First-principles data

DFT-r2SCAN predicts that RuTaO4 (P2/c, no. 13) (remark: doubtful) has a lattice constant c of 5.040 Å.